{"formula": "CaCd₂O₃", "sg": "P3̄m1", "xc": "r²SCAN shifted to the HSE06 gap", "refractive index perpendicular to the c axis at 589 nm": 2.19, "n_c(589 nm)": 2.16}
{"formula": "Mg₃Ag₇Zn₂", "sg": "I4/mmm", "xc": "r²SCAN", "intensity reflection coefficient at 450 nm [%]": 70, "intensity reflection coefficient at 550 nm [%]": 67, "intensity reflection coefficient at 633 nm [%]": 78, "intensity reflection coefficient at 650 nm [%]": 83}
{"formula": "GdAu₂O₄", "sg": "C2/c", "xc": "r²SCAN", "heat of formation [eV per atom]": -1.45}
{"formula": "SrTeO3", "sg": "P21/c", "xc": "GW (G0W0@r²SCAN)", "calculated direct band gap [eV]": 6.16, "renormalisation factor Z at the valence-band maximum": 0.78, "spectral weight of the quasiparticle peak at the CBM": 0.83, "calculated E_gap with SO coupling [eV]": 5.97, "calculated direct band gap with SOC [eV]": 6.13}
{"formula": "Ti₃Zn₂Al₂", "sg": "Immm", "xc": "r²SCAN", "heat of formation [eV per atom]": -0.33}
{"formula": "NiPt₂Ag", "sg": "P4/mmm", "xc": "r²SCAN", "shortest Ni–Pt bond length [Å]": 2.59, "d_NN(Ag–Ag) [Å]": 2.77}
{"formula": "CoPO₄ (cobalt(III) phosphate)", "sg": "Cmcm", "xc": "r²SCAN+U", "modulus of rigidity (G) [GPa]": 72.6, "modulus of elasticity [GPa]": 176, "Poisson coefficient": 0.21, "ρ [g/cc]": 4.01, "inverse volume compressibility [GPa]": 95.6, "universal anisotropic index": 0.39}
{"formula": "BaCr₄Sb₂O₁₂", "sg": "I4/m", "xc": "HSE06", "largest unsigned sphere-projected magnetic moment among chromium sites [Bohr magnetons]": 2.42}
{"formula": "KTlGa₂I₄", "sg": "P2/m", "xc": "r²SCAN+rVV10", "average volume of potassium atoms by Bader partitioning [Å³]": 22.3, "average volume of thallium atoms by Bader partitioning [Å³]": 33.6, "average volume of gallium atoms by Bader partitioning [Å³]": 25.2, "average volume of iodine atoms by Bader partitioning [Å³]": 50.5}
{"formula": "La₂HfO₅", "sg": "Pnma", "xc": "r²SCAN shifted to the HSE06 gap", "a-axis refractive index at 589 nm": 2.02, "index of refraction along b at a wavelength of 589 nm": 2.03, "n_c(589 nm)": 2.02}
{"formula": "Nb6FeNi", "sg": "I4/mmm", "xc": "r²SCAN", "V_zz(Fe) [×10²¹ V/m²]": -3.44, "asymmetry parameter of the electric field gradient at Fe": 0.00, "V_zz(Ni) [×10²¹ V/m²]": 0.40, "asymmetry parameter of the electric field gradient at Ni": 0.00, "Ni quadrupolar coupling constant C_Q (absolute value) [MHz]": 1.56, "highest NQR transition frequency for Ni [MHz]": 0.779}
{"formula": "MgRh4B4", "sg": "P42/nmc", "xc": "r²SCAN", "ε″ (interband, 0.5 eV)": 34, "ε″ (interband, 0.75 eV)": 37, "ε″ (interband, 1 eV)": 29, "ε″ (interband, 1.25 eV)": 23, "ε″ (interband, 1.5 eV)": 20, "ε″ (interband, 2 eV)": 22}